First-principles data

| formula | system | theory | remark | molecular adsorption energy (negative if bound) [eV] |
|---|---|---|---|---|
| amorphous SiO2 with 4.1 OH per nm² | (1-ethyl-1,4-cyclohexadiene)(ethylbenzene)ruthenium adsorbed on a full inhibitor layer of acetic acid (bound by AcOH + OH* → C2H3O2* + H2O; 3.4 per nm²), 1.45 nm² cell | optB88-vdW//r²SCAN+rVV10 | not checked against measurements; one patch of a glass that a learned potential made; the slab has a lower form | -1.08 |
| bare W(110) | tetrakis(dimethylamido)molybdenum adsorbed on a full inhibitor layer of (dimethylamino)trimethylsilane (bound by SiMe3(NMe2) → SiC5H14N* + ½ H2; 2.0 per nm²), 1.48 nm² cell | rev-vdW-DF2//r²SCAN+rVV10 | not checked against measurements | -0.53 |
| bare Ru(0001) | (cyclopentadienyl)tris(dimethylamido)hafnium adsorbed on a full inhibitor layer of thiophene (bound by thiophene → C4H4S*; 2.5 per nm²), less one molecule per cell,, 1.57 nm² cell | rev-vdW-DF2//r²SCAN+rVV10 | not checked against measurements | -0.97 |
| amorphous Si3N4 with 4.3 NH2 and 4.3 NH per nm² | MoCl5 adsorbed on a full inhibitor layer of butylamine (bound by BuNH2 → C4H11N*; 1.7 per nm²), 1.16 nm² cell | r²SCAN+rVV10 | not checked against measurements; one patch of a glass that a learned potential made; the slab has a lower form | -2.46 |